Computed values

- GeSi₂N₄ (#6), neutral missing Si atom (v_Si) (site 2 of 4), 28-atom cell: DFT (PBE) average outward breathing displacement of the defect's nearest neighbours 0.107 Å, largest host-atom relaxation distance 0.198 Å
- ordered Cd₀.₂Zn₀.₈O (#8), neutral missing O atom (v_O) (site 2 of 5), 30-atom cell, from the pure elements: DFT (PBE) E_f 3.29 eV
- LiNH₂O₃ (#14), 2D slab, 1 layer: HSE06@PBE calculated band gap E_g 4.46 eV
- CsCl-type LaHg (Pm-3m), neutral La vacancy, 32-atom cell, Hg-rich: PET-MAD-S 1.6 (machine-learned potential) E_f 0.60 eV